Computed values

Compound & System & Method & Remark & Segregation energy at the most stable site, relative to a substitutional site in bulk Cu (negative = favorable segregation) [eV] \\
\hline
Ge at the Σ3 (112)[1-10] symmetric tilt grain boundary in fcc Cu & one solute atom per 0.63 nm² & RPBE & the same calculation in r2SCAN missed its lab check & -0.09 \\